Compound; Symmetry; Case; Method; Result
cubic Co4MnY; F-43m; -; OFR2; "D(E) averaged from about 0.2 eV below to about 0.2 eV above EF 1.043 states/eV per atom; spin polarisation in the vicinity of the Fermi level -78.19 %; largest single-site spin moment (m_max) 3.758 μB"
GaAl3N3As; Amm2; -; r²SCAN; D(E) averaged from about 0.2 eV below to about 0.2 eV above EF 0.070 states/eV per atom
hexagonal Zn4AuTi; P6/mmm; same cell size and shape as ZrAuZn4; r2SCAN+SOC; D(E) averaged from about 0.2 eV below to about 0.2 eV above EF 0.512 states/eV per atom
tetragonal TiHfSi; P4/nmm; ε = +2.4% along [110], all other strain components zero; HSE; "D(E) averaged from about 0.2 eV below to about 0.2 eV above EF 0.578 states/eV per atom; strain energy 7.041 meV/atom; uniaxial stress σ (positive in tension) 5.463 GPa"
NiAs-type SnAu; -; -; HISS; "D(E) averaged from about 0.2 eV below to about 0.2 eV above EF 0.294 states/eV per atom; average Fermi velocity 13.12 10⁵ m/s"
monoclinic Ru2Nb2CN; Pm; -; vdW-DF-cx; D(E) averaged from about 0.2 eV below to about 0.2 eV above EF 0.584 states/eV per atom
Pt5SnSb; P4/mmm; -; r²SCAN; D(E) averaged from about 0.2 eV below to about 0.2 eV above EF 0.401 states/eV per atom
CsCl-type LuHg; Pm-3m; -; r²SCAN; "D(E) averaged from about 0.2 eV below to about 0.2 eV above EF 0.531 states/eV per atom; average Fermi velocity 6.812 10⁵ m/s"